Calculated properties

Crystal; Space group; Case; Method; Remark; Result
thallium-doped 3C-SiC (F-43m) with [Tl_Si] = 7.6×10²⁰ cm⁻³ (1.56% of that sublattice); -; neutral dopants in a periodic supercell, undoped r2SCAN lattice parameters, without SOC; TASK on r²SCAN geometries; "not checked against measurements; its carriers are neither clearly free nor bound; the valence band edge is ill-defined"; "calculated mean energy of the majority-spin in-gap impurity band above the valence band maximum 0.09 eV; calculated offset from the valence band maximum to the bottom of the majority-spin in-gap dopant band -0.05 eV; calculated upper edge of the majority-spin impurity band in the gap, measured from the valence band maximum 0.20 eV; fractional occupation of the majority-spin impurity band in the band gap 99 %; Tl contribution to the majority-spin impurity band in the band gap 11 %; contribution from the neighbours of Tl to the impurity band in the band gap (majority spin) 27 %"
wurtzite cadmium selenide; -; substitutional iridium impurity at the cadmium site; HSE06; -; lowest stable net charge 0.00 e
IGZO; P2/m; pair made of a substitutional magnesium impurity at the zinc site and a substitutional tungsten impurity at the indium site, Ga and Zn ordered in rows, charge +1, spin 1, on the In site with 6 O at a mean 2.19 Å, about C1 symmetry, nucleus: W with 6 O at 2.02 to 2.12 Å, part of the defect and with the most spin; r²SCAN on HSE06 geometries; sensitive to the k-mesh; ∫(ρ↑ − ρ↓) dV over the atom's Voronoi cell 1.489 electrons
reaction Pt(CH3)2(CO)2(g) + 5/3 O3(g) → Pt(s) + 2/3 CO2(g) + 2 CO(g) + 5/3 O2(g) + 4/3 CH4(g) + 1/3 H2O(g); -; -; CCSD(T) with measured sublimation enthalpies; -; ΔHr at 298 K -7.05 eV
bare bixbyite Y2O3(111); -; recoil ejection of O from the surface, kick along the outward normal to the O atom, which has 4 O-Y bonds to the surface and lies 1.36 Å below the highest atom, 1.94 nm² cell at 0 K; r2SCAN; not checked against measurements; unrelaxed binding energy of O (cost of removal as a neutral atom, all atoms fixed) 9.51 eV
hydrogenated a-SiC containing 42 atom % H (Si₄₀C₄₄H₆₀ supercell); -; reaction Si-Si + HBr → Si-Br + H-Si of one molecule with one Si-Si bond, for cleavage of one typical 2.31 Å bond between the Si under attack (bound to 1 H, 2 C, 1 Si) and the departing Si (bound to 2 C, 2 Si, at 103°, 113° and 114° to that bond); PBE0-D3(BJ) on r²SCAN+rVV10 geometries; "not checked against measurements; the glass is a bond-switching model"; ΔE(free molecule + empty glass → pre-reaction complex) 0.21 eV
clean (110) surface of InP; -; O atom (bonded to H and O, and to In of the surface) of intact adsorbed H2O2, areal coverage of 0.68 per square nanometer; r²SCAN on r²SCAN+rVV10 geometries; at best metastable, as a reacted form is lower; Q_Bader of O (ground state) -0.70 e
clean (110) surface of In₀.₅Ga₀.₅As; -; "surface As atom (bonded to 2 Ga and In, and to C of the adsorbate; 0.4 Å below the adsorbate-free surface's top heavy atom) beside intact adsorbed hexafluoroacetylacetone (enol), areal coverage of 0.69 per square nanometer"; r²SCAN+rVV10; the alloy is an ordered stand-in; "As-Ga bond length (min) 2.48 Å; d_max(As–Ga) 2.52 Å; d(As–In) 2.66 Å; As–C(ads) bond length 2.12 Å"
Al₃Pd₂; P-3m1; isolated [2-1-10] nanowire with a diameter of 0.98 nm, made, 20-atom Al₁₂Pd₈ repeat unit; r2SCAN; -; Fermi-level DOS per atom 0.322 states/(eV atom)
ZnO:Sc (P6_3mc, N_Sc = 5.9×10²⁰ cm⁻³, substitutional on 1.39% of the Zn sublattice); -; neutral dopants in a periodic supercell, undoped r2SCAN lattice parameters, without SOC; LAK on r²SCAN geometries; not checked against measurements; "EF − EC (rigid-band approximation, undoped host at the same electron concentration) 0.835 eV; density of states at the Fermi energy for a rigid-band model of the pristine host with equal electron density 1.4e+21 per eV per cm³"
bilayer MoSSe with the Se–Se interface (S–Mo–Se/Se–Mo–S) and AbA BcB stacking; -; biaxially strained by +4%, stacking written from the bottom layer up, anion sites capitalized; HSE06 on r²SCAN+rVV10 geometries; not checked against measurements; "VB1–VB2 splitting at K 54 meV; site-averaged interlayer electrostatic potential difference φ_upper − φ_lower -47.0 mV"
interstitial oxygen in amorphous indium gallium zinc oxide (In:Ga:Zn = 1:1:2); -; where, in charge state 0, a peroxide bond joins an O lying 1.97 and 2.05 Å from two Ga atoms to an O lying 1.92 Å from Ga and 1.95 Å from Zn; r2SCAN; "a learned potential made the glass; not checked against measurements, and a related check on crystals missed; a single hole may be bound too weakly; one site in one model; includes a lasting rearrangement of the glass; a lower form of another sort isn't counted"; "Ec − ε(2-/-) 1.13 eV; ε(2-/-) − Ev 0.24 eV"
HZO; Pc; substitutional chromium impurity at the hafnium site, spin-polarized, total moment 1 μB at charge state +1 and 2 μB at charge state 0; DD-r²SCAN; such values missed their lab check; emission FWHM at 0 K for electron capture in charge state +1 0.56 eV
interstitial N₂ molecule in amorphous In-Ga-Zn oxide (In:Ga:Zn = 5:1:3); -; sites beside voids, averaged; HSE06; "a learned potential made the glass; not checked against measurements; a lower hop is often missed; one hop doesn't show how mobile it is"; minimum activation energy for a single N₂ diffusion jump in the 0 charge state 1.40 eV
bare Ni(111) surface; -; ordered monolayer of the sulfonic acid C8H18O3S (R-SO3H → RSO3* + ½ H2, R = octyl), 3.21 molecules/nm², 1 per cell; rev-vdW-DF2; -; "n(gauche) for the tail bonds 0 per cell; average number of bonds to the surface 2 per molecule; mean bonding distance between oxygen in the molecule and nickel in the surface 1.96 Å"
corundum (alumina); -; pair made of a substitutional fluorine impurity at the oxygen site and a substitutional gallium impurity at the aluminum site, charge 0, spin 1/2, about C1 symmetry, nucleus: O with 3 Al at 1.82 to 1.94 Å and 1 Ga at 2.21 Å, 2.21 Å from the atom with the most spin; HSE06; this charge is never the stable one; site-projected net spin of p character (PAW sphere) 0.037 electrons
surface step SiH₃N(CH₃)₂* → N(CH₃)₂* + SiH₃* on Si-terminated tetragonal MoSi₂(112) with a preadsorbed Mo coverage of 19.4 nm⁻²; -; lateral cell area: 1.24 nm²; optB88-vdW//rev-vdW-DF2; "the same calculation in rev-vdW-DF2 missed its lab check on clean surfaces' barriers; the barrier may be too high, as the path starts above the reactants' lowest state; the surface itself rearranges; the layer rearranges into a higher form than its reference, and a lower one may exist; it binds differently on the clean surface"; ΔEa,app (covered − clean), with gas-phase reference states -1.36 eV
osmium monosilicide; Pm-3m; suspended (111)-oriented film, 0.42 nm in thickness,, thickness 5 atomic layers, two Si-terminated surfaces, T = 300 K, I ∥ [10-1], resolved by atomic-sphere weights; r2SCAN; -; "ballistic conductance projected onto layer 1 from the top (Si), normalised to the total 6.4 %; ballistic conductance projected onto layer 2 from the top (Os), normalised to the total 40.8 %; ballistic conductance projected onto layer 3 from the top (Si), normalised to the total 5.6 %"
Ge(100)-(2×1), with one H on each dimer atom; -; etch step (*Ge)2(*GeH)Ge(NH2) + HCl(g) → (*Ge)2GeCl(NH2) + *GeH2 (HCl breaking the Ge-Ge dimer bond), 1.28 nm² cell; HSE06-D3(BJ)//r²SCAN+rVV10; "not checked against measurements; a proton is already shared or passed in the adsorbed state"; reactant adsorption energy (negative if bound) -1.00 eV
a regular Al-O bond near the interface of Al2O3 on As-terminated GaAs(001); -; 2.7 Å into the amorphous Al2O3 from interface 1, the upper As-terminated (001) face of GaAs against Al2O3, total charge 0, reaction: Al-O + H2 → Al-H + H-O; r²SCAN + transition-state theory with a kT/h prefactor; "one path at one site in one model; the bonds that change differ from those named; not checked against measurements"; "lg(kf/s⁻¹), ZPE-corrected, at 125 °C -0.6; lg(kf/s⁻¹), ZPE-corrected, at 400 °C 5.2; log10 of the backward rate constant in s⁻¹, including ZPE correction, at 125 °C 4.6; log10 of the backward rate constant in s⁻¹, including ZPE correction, at 400 °C 8.2"
Si diffusion along the Σ5 (001) twist grain boundary in fcc Al; -; -; r2SCAN; this method missed its lab check; "relative energy of substitutional Si, referenced to the most stable Si state there 0.00 eV; energy difference between the substitutional Si–vacancy pair on Al sites and the most stable state of Si there 0.48 eV; energy difference between the Si interstitial or interstitialcy and the most stable state of Si there 0.84 eV"
N on O's site with added F near the interface of amorphous SiO2 on amorphous InGaZnO4; -; 3.0 Å into the amorphous InGaZnO4 from interface 1; HSE06; "one site in one model; its depth differs with its charge; this method missed its lab check"; isotropic hyperfine coupling constant A_iso of the 14N nucleus with the most spin density, charge state +5 170.7 MHz
product complex in the Rh(SiHCl₂)Cl₂ + HCl silylation channel of the gas-phase RhCl₃ + SiH₂Cl₂ reaction; -; singlet state; ωB97X-D3(BJ); -; "Rh–Cl distance for the extra bond between the two reactants 3.17 Å; Mayer bond order of the extra rhodium–chlorine bond connecting the two reactant fragments 0.12; q_Hirshfeld (first reactant fragment) -0.13 e"
bare (110) surface of RuO₂; -; ordered monolayer of the amine C12H27N (R-NH2 → RNH2*, R = dodecyl); optB88-vdW on rev-vdW-DF2 geometries; "not checked against measurements; r2SCAN+rVV10's magnetism here may be an artefact; a small difference, which magnifies errors; at one density or more, without spin, though the layer may be magnetic"; differential reaction energy per molecule from 2.55 to 3.40 molecules/nm² (negative = favorable) -2.7 eV